Simulation summary

Within optB88-vdW//PBE0-D3(BJ), the gas-phase reaction Rh(C2H4)2Cp → Rh(C2H4)Cp + C2H4 (remark: not checked against measurements) is found to have a 298 K enthalpy of reaction of 169.0 kJ/mol.
the gas-phase reaction BMe2(OMe) → BHMe2 + HCHO was studied in r2SCAN-D4//PBE0-D3(BJ) (remark: not checked against measurements), where its molar enthalpy of reaction, Δ_rH_m, at 298 K equals 237.2 kJ/mol.